First-principles data

Q: What does PBEsol give for a (112̄0) slab of Ru₃Ir₃Co in R3m, rhombohedral (t_film = 5.3 Å)?
A: The mean nearest-neighbour (NN) spacing is 2.485 Å, the vertical distance between the film's topmost and bottommost nuclei is 3.711 Å and the minimum atomic pair distance r_min is 2.410 Å.

Task: estimate the HSE06 result for O substituting for N (next to 3 Nb and 3 Ta) in TaNb2CN2 in P-6m2 (1 in 16).
Answer: substitutional energy -0.86 eV

Q: What does r2SCAN+SOC give for neutral antisite lanthanum on the indium sublattice (LaIn) in SrLaAuIn in F4̄3m, cubic (32-atom supercell)?
A: The density of states N(E) averaged over approximately E_F ± 0.4 eV is 0.660 states/eV per atom.

Task: estimate the r2SCAN result for a neutral vacancy on the chromium sublattice (v_Cr) (next to 4 Cr and 4 V) in VCr₃ in Cmcm, orthorhombic (32-atom supercell, V-rich conditions).
Answer: formation energy E_f 3.21 eV

Q: What does r2SCAN give for YNi₂CuGa₄ in R3̄m, rhombohedral?
A: The E_f is -0.42 eV/atom.

Task: estimate the SevenNet-l3i5 (machine-learned potential) result for RbAlO₂ in I4̄2d, tetragonal (remark: without LO-TO splitting).
Answer: highest optical phonon frequency at Γ 849 cm⁻¹

Task: estimate the r2SCAN result for Ag substituting for Mg in K2MgC2O6 in R-3m (1 in 4).
Answer: substitutional energy 7.11 eV

Q: What does vdW-DF-C09 give for In substituting for Ta in wolframite-type ScTaO4 in P2/c (1 in 8) (remark: doubtful: it includes the strain energy of another functional's geometry)?
A: The substitutional energy is 9.85 eV.

Q: What does PET-OMat-S (machine-learned potential) give for a (1 1 0) slab of PtAu₃ in Pmmm, orthorhombic (t_film = 4.6 Å)?
A: The surface energy per unit area is 0.90 J m-2.

Q: What does vdW-DF3-opt1 give for Ta substituting for Mo in A15 Mo3Sn in Pm-3n (1 in 24)?
A: The density of states N(E) averaged over approximately E_F ± 0.4 eV is 0.574 states/eV per atom.

Task: estimate the r2SCAN result for a neutral Te-on-Zr antisite in a sheet of ZrTeS4 (36-atom cell, from the pure elements).
Answer: formation energy E_f 5.73 eV

Q: What does HSE12s give for a thin film exposing the (100) face of MgLa₂P₂ (thickness: approx. 12 Å, indexing: ordered cell, substitution: Sc for outermost La)?
A: The density of states N(E) averaged over approximately E_F ± 0.2 eV is 0.442 states/eV per atom.

Task: estimate the PET-MAD-S 1.6 (machine-learned potential) result for IrAg₂Zn₈ in Immm, orthorhombic.
Answer: lowest optical-branch frequency at the BZ center (negative for an imaginary mode) 33.96 cm⁻¹

Q: What does HSE06 give for a (1 0 0) slab of Sc₄Zr₅ in I4/mmm, tetragonal (t_film = 9.5 Å)?
A: The calculated electronic band gap is 0.00 eV.

Task: estimate the PBEsol result for Nb₂W₃Mo₄ in P3̄m1, trigonal.
Answer: E_f -0.09 eV/atom

Task: estimate the r2SCAN+SOC result for a (0 1 0) slab of NbPtGe in Pnma, orthorhombic (t_film = 7.9 Å).
Answer: density of states N(E) averaged over approximately E_F ± 0.2 eV 0.763 states/eV per atom